First-principles data

r2SCAN meta-GGA gives Ce3Pr4PmN8 in R-3m a net moment without the 4f moments of Pr and Pm of 0.00 μB per formula unit.